First-principles data

LaSbS2F2 in Pmn21, +2.25% biaxial strain in the (001) plane / GGA-PBEsol / volume per atom 18.9 Å^3/atom